Simulation summary

Formula, Symmetry, Case, Method, Remark, Result
AuGaS2, No. 122, -, r2SCAN+D4, -, directionally averaged hole effective mass (harmonic mean) 0.222 m₀
Ba2O6PbPt2Sr, No. 8, -, PBEsol, -, directionally averaged hole effective mass (harmonic mean) 1.604 m₀; Voigt–Reuss–Hill shear modulus 44.97 GPa; E_Hill 118.0 GPa; maximum phonon frequency at Γ (simulation cell) 607.0 cm^-1; alloy formation enthalpy from the C2/m parent compounds BaSrPtO3 and BaPbPtO3 -1.927 meV/atom; isotropic Poisson ratio (VRH) 0.311
AsCuLa, No. 194, -, PET-MAD-S 1.6 (machine-learned potential), -, formation energy from the elements -1.06 eV per atom
AgAsKRb, No. 11, -, DD-PBE0, -, computed band gap 2.00 eV
CsRbSe, F-43m, on the lattice of CsRbTe, LDA, -, computed band gap 1.41 eV
Br2Cl4Rb2Ti, No. 139, -, r2SCAN, -, static ε_r 7.6
CdIn4MgO8, No. 216, -, PET-MAD-S 1.6 (machine-learned potential), -, incompressibility 146 GPa
Cs2NbF4, I4/mmm, -, r2SCAN+D3(BJ), -, formation energy from the elements -2.51 eV per atom
InAl4N5, Imm2, -, r2SCAN, -, maximum first-shell bond length around aluminum 1.921 Å
SiTiV, No. 139, -, HSE06, -, formation energy from the elements -0.43 eV per atom
NbTiVW, No. 216, (001) plane strained biaxially by +1.5%, PBEsol, -, computed band gap 0.00 eV
HfO2, No. 29, external pressure of 10 GPa, r2SCAN, -, maximum first-shell bond length around hafnium 2.184 Å; ΔV/V_0 -3.909 %
CaMnO6Si2, No. 148, under uniaxial strain of -3% in the [11-20] direction, PBEsol+DMFT, -, computed band gap 3.37 eV
Hg2Zn3S5, R3m, -, PET-MAD-S 1.6 (machine-learned potential), without LO-TO splitting, ω_max(Γ) 333 cm^-1
CdSTe2Zn2, No. 44, -, PBEsol, -, volume 26.7 Å³ per atom
Cu2SSc2Te3, No. 5, -, r2SCAN, -, volume 23.4 Å³ per atom
AlGa2N3, No. 119, -, r2SCAN, -, softest optical mode frequency at q = 0 (negative if unstable) 181.9 cm^-1; direction-averaged lattice contribution to the thermal conductivity at 300 K 127.2 W/m-K; 300 K lattice thermal conductivity (LTC) transverse to the c axis 146.6 W/m-K; directionally averaged lattice thermal conductivity at 300 K without isotope scattering 139.7 W/m-K
Cl6KLiPd, No. 149, (11-20) plane strained biaxially by -0.8%, HSE06, -, computed minimum vertical band gap 2.752 eV
Ga2GeSe, No. 122, external pressure of 2 GPa, revM06, -, computed band gap 2.77 eV
P2Pb2Te5, No. 164, -, rVV10, -, incompressibility 43 GPa
Hf2PtS4Se2, No. 156, -, TASK, -, directionally averaged hole effective mass (harmonic mean) 1.658 m₀
LuOPZn, No. 166, in the unit cell of LaZnPO, PBEsol, -, softest optical mode frequency at q = 0 (negative if unstable) 55.07 cm^-1
Ca3Li2Zn2P4, P-3m1, -, HISS, -, computed band gap 1.92 eV
Re3Ru5, No. 187, -, rev-vdW-DF2, doubtful: it includes the strain energy of another functional's geometry, formation energy from the elements -0.05 eV per atom